hafnium disilicide (001) [Cmcm]/Ru7B3 (10-10) [P6_3mc] junction | r²SCAN+rVV10 | work of separation per unit area 4.61 J/m2 | shortest film–substrate distance 2.13 Å | ΔΦ (film relative to the substrate) -0.52 eV
Au2Ga contact to aluminum antimonide (001) | r2SCAN meta-GGA | interface energy E_int 0.35 J/m2
Fm-3m CrN(100) on R-3m SrCN2(01-12) | r²SCAN+rVV10 | work of separation per unit area 0.89 J/m2 | shortest film–substrate distance 2.16 Å | interfacial dipole 1.14 eV
gold (111) on a tantalum(V) nitride (011) (pseudobrookite type) substrate | r²SCAN+rVV10 | interfacial distance 1.45 Å
iron (110) on a Sn-ended zirconium tin carbide (0001) (211 MAX type) substrate | r²SCAN+rVV10 | interface separation energy 3.51 J/m2 | min(W_sep, 2γ_metal) 3.51 J/m2 | contact angle θ 76 ° | interfacial distance 2.27 Å
nickel monoaluminide (110) [Pm-3m]/titanium monoselenide (10-10) [P6_3/mmc] junction | r²SCAN+rVV10 | work of separation per unit area 1.41 J/m2 | shortest film–substrate distance 2.35 Å | ΔΦ (film relative to the substrate) 0.93 eV
silica (001) [P4_12_12]/copper (100) [Fm-3m] junction | r²SCAN+rVV10 (remark: an idealized interface; this method failed its lab check) | inverse interfacial capacitance density in the static limit -2.6 m²/F | added EOT (electronic + ionic response) -0.9 Å
calcium scandate (001) [Pnma]/cadmium telluride (110) [F-43m] junction | r²SCAN+rVV10 | work of separation per unit area 0.56 J/m2 | shortest film–substrate distance 2.19 Å | interfacial dipole -0.53 eV